r2SCAN+rVV10 predicts that Ti2NbMoS8 in Pmm2 (-1% uniaxial strain along [100]) has a length of lattice vector a of 3.266 angstrom, a unit-cell edge length b of 12.17 angstrom, a lattice constant c of 5.736 angstrom, a volumetric mass density of 3.940 g/cc, a mean NN distance of 2.424 angstrom and a minimum first-shell coordination distance d_min of S of 2.421 angstrom.
DFT (LDA) predicts that cubic cesium tin chloride has a bulk modulus B of 31 GPa.
DFT (PBEsol) predicts that ZrMoSi in P-62m has a polycrystalline transverse sound velocity of 3.547 km/s and a Debye temperature derived from elastic moduli of 463.4 K.
SevenNet-0+D3(BJ) (machine-learned potential) predicts that ScSiTe3 in R-3 has a bulk modulus B of 31 GPa.
PET-OMAD-S (machine-learned potential) gives orthorhombic Y₄SeS₃ in Cmmm (remark: without LO-TO splitting) a highest optical phonon frequency at Γ of 323 1/cm.
MACE-MPA-0 (machine-learned potential) gives orthorhombic Fe₅Pt₄Co in Pmmm a lowest ω_opt(Γ) (< 0 if imaginary) of 42.18 1/cm.
HSE12s predicts that rhombohedral SbN₉ in R3̄ (at a pressure of 2 GPa) has a photon energy at which the absorption coefficient reaches 10 μm⁻¹ of 4.424 eV, a reflectivity at 589 nm of 15.14 %, a n at 589 nm of 2.274, a 589 nm extinction coefficient of 0.000, a n at 193 nm of 2.135 and a 193 nm extinction coefficient of 1.240.
DFT (r2SCAN) predicts that tetragonal BaMg₂Cu₃ in P4/mmm has a cell volume per atom of 19.4 A^3/atom.
PET-OMat-S (machine-learned potential) predicts that Be2HgZn2Se5 in R3m (+0.75% uniaxial strain along [11-20]) has an energy difference ΔE with respect to the unstrained lattice of 0.259 meV/atom and a uniaxial stress (tension positive) of 0.505 GPa.
HSE12 predicts that BaHOBr in P63mc has an effective mass of electrons of 0.37 mₑ.
DFT (LDA) gives MnPdSeS3 in Cm a magnetization M of 0.45 μ_B/atom.
DFT (r2SCAN) predicts that Ca2CuO3 in Immm (at 10 GPa) has a maximum first-shell Ca–neighbour separation r_max of 2.433 angstrom and a volume change of -6.929 %.
HSE06+D3 gives orthorhombic C₈O₄Te₂ in Pnnm (+3% isotropic strain within the (001) plane) a cell volume per atom of 17.8 A^3/atom.
hybrid DFT (HSE06) gives monoclinic Ir₆Pt in C2/m a Debye temperature derived from elastic moduli of 433.6 K.
DFT (LDA) gives rhombohedral RaPtCl₆ in R3̄m a median optical transition energy of 6.018 eV.
r2SCAN+SOC gives tetragonal HfRh₄In₂Si in P4/mmm (-2% isotropic strain within the (001) plane) a computed energy band gap of 0.00 eV.
DFT (r2SCAN) predicts that orthorhombic Ni₂In in Pnma (ε_[001] = +1.5%, uniaxial) has a maximum first-shell In–neighbour separation r_max of 3.010 angstrom and a mean lateral strain ε_lat of -0.509 %.
MS2 gives tetragonal YAu₄Ag₂ in I4/mmm a computed energy band gap of 0.00 eV.
DFT (r2SCAN) predicts that trigonal Ti₅Cu₃Co₂ in P3m1 has a magnetization M of 0.32 μ_B/atom.
PET-OMAD-S (machine-learned potential) predicts that monoclinic Hg₈S₆TeSe in Pm has a cell volume per atom of 26.8 A^3/atom.
DFT (PBEsol) predicts that orthorhombic Hg₄SSe₂Te in Pmm2 (at a pressure of 2 GPa) has a cell volume per atom of 28.3 A^3/atom.
DFT (r2SCAN) predicts that tetragonal ytterbium arsenate in I4₁/amd (ε_[001] = -3%, uniaxial) (remark: 4f levels left out) has a computed energy band gap of 4.81 eV.
hybrid DFT (HSE06) predicts that monoclinic MgCdCl₂ in C2/m has a computed lowest direct band-gap energy E_dir of 1.329 eV and a harmonic average of the effective mass of holes over crystal directions of 0.292 mₑ.
DFT (r2SCAN) predicts that orthorhombic LuVPO in Pmma has a magnetization M of 0.00 μ_B/atom.
OFR2 predicts that tetragonal FeGaAl in I4mm has an E_form of -0.21 eV per atom.
DFT (r2SCAN) gives tetragonal NbRh₂Fe in P4/mmm an E_form of -0.28 eV per atom.
DFT (PBEsol) gives orthorhombic Al₅Ga₃N₈ in C222 (ε_[100] = +1.5%, uniaxial) an effective mass of electrons of 0.33 mₑ.
revTPSS predicts that CoCu in Pm-3m has a DOS within ~0.2 eV of E_F of 0.906 states/eV per atom, a ⟨v_F⟩ of 3.401 10⁵ m/s, a DOS spin polarization near E_F of -61.45 % and a max. atomic spin moment m_s of 1.565 Bohr magnetons.
mBEEF predicts that orthorhombic Sc₅Ga₃N₈ in C222 (remark: doubtful: it includes the strain energy of another functional's geometry) has an E_form of -1.29 eV per atom.
HSE06@PBE gives monoclinic Ga₂AlSb₃ in Cm a computed lowest direct band-gap energy E_dir of 0.800 eV.
DFT (r2SCAN) gives rhombohedral HgCdSTe in R3m a volumetric mass density of 6.445 g/cc, a mean NN distance of 2.631 angstrom, a length of lattice vector a of 4.412 angstrom, a lattice constant c of 43.34 angstrom and a mean Hg-site bond distance (CN = 4) of 2.714 angstrom.
DFT (PBEsol) gives tetragonal Ti₃Co₅Al₂ in P4/mmm a length of lattice vector a of 2.908 angstrom, a lattice constant c of 14.36 angstrom, a volumetric mass density of 6.729 g/cc, a mean NN distance of 2.500 angstrom, a minimum first-shell coordination distance d_min of Ti of 2.485 angstrom and a maximum first-shell Ti–neighbour separation r_max of 3.019 angstrom.